[HSE06-D3(BJ)//r2SCAN+rVV10] otherwise clean silicon (001) surface with 2×1 periodicity and a single antimony atom immediately below the reaction site, reaction Cl* + H* → HCl(g) (recombinative desorption) at the two atoms of one dimer (Si-Cl and Si-H), 2.36 nm² surface cell (remark: not checked against measurements; its electronic state is in doubt): energy of reaction to the separated products = 2.92 eV
[PBEsol ΔSCF on r2SCAN+rVV10 geometries] clean monoclinic HfO2(001) slab, C atom (bonded to H and 2 C; one of 5 alike) of intact adsorbed aniline, surface coverage 0.95 nm⁻² (remark: not checked against measurements; the surface is metastable, as it has a lower form): core-level C 1s binding-energy shift (relative to C bonded to H and 2 C in gaseous aniline, 1.39 and 1.39 Å from its heavy neighbours) = 0.19 eV